With GGA-PBEsol, we obtain for potassium hexafluorotechnetate(IV) [P3̄m1] a formation energy of -2.43 eV per atom.
Calculations on TiMoCo₈Al₂ [P3m1] with r²SCAN (remark: doubtful) yield a formation energy of -0.14 eV per atom.
Calculations on TlGaO₂ [Ima2] with MACE-MPA-0 (machine-learned potential) yield a formation energy of -1.54 eV per atom.
Calculations on ScHfAs [P4/nmm] with HSE (remark: doubtful: it includes the strain energy of another functional's geometry) yield a formation energy of -0.99 eV per atom.
With GGA-PBEsol, we obtain for La4Zn3Cu [Pmm2] a formation energy of -0.20 eV per atom.
Calculations on Al₂Hf₂O₇ [C2/m] with HSE yield a formation energy of -3.17 eV per atom.
With GGA-PBEsol, we obtain for BaAg₄Sn [F4̄3m] a formation energy of -0.22 eV per atom.
Calculations on SnSi₂C₂ [R3m] with HSE (remark: doubtful: it includes the strain energy of another functional's geometry) yield a formation energy of 0.33 eV per atom.
With GGA-PBEsol, we obtain for Y₅P₄Sb [R3̄m] a formation energy of -1.57 eV per atom.
With HSE, we obtain for NbRhNi₂ [P4/mmm] a formation energy of -0.39 eV per atom.
Calculations on Sc4P2Se3 [C2/m] with GGA-PBEsol yield a formation energy of -1.46 eV per atom.
Calculations on Ca₂CdCuO₄ [Cmmm] with r²SCAN yield a formation energy of -1.97 eV per atom.